Simulation summary

When Mg<sub>2</sub>VBr<sub>6</sub> (C2/m) is calculated with r2SCAN+D3(BJ), the total magnetic moment per atom is 0.33 μ_B/atom.

When Si<sub>C</sub> in Zr<sub>3</sub>CN<sub>2</sub> (P-6m2) (1-in-6 replacement) is calculated with DFT (r2SCAN), the substitutional energy is 3.22 eV.

We ran r2SCAN+SOC on In<sub>Al</sub><sup>×</sup> (next to 6 In and 3 La) in LaInAl (P31m) (calculated in a cell of 27 atoms) and found that its density of states within about 0.4 eV of the Fermi energy is 0.559 states/eV per atom.

We ran DFT (LDA) on Sc<sub>Sn</sub> in Sr<sub>2</sub>SnO<sub>4</sub> (Cmce) (25% Sc-doped) and found that its net magnetic moment of the simulation cell (spin only) is 0.998 Bohr magnetons and its maximum spin magnetic moment on a single atom is 0.169 Bohr magnetons.